Computed values

Calculations on cubic ScCo (space group Pm-3m) with a calculation of the electrons' pair interaction (RPA screening on LDA's bands) yield a screened Coulomb parameter N(EF)⟨W⟩_FS of 0.22.